Au4Nb5Si4 (space group No. 87) was studied in r2SCAN, where its bulk modulus equals 180 GPa.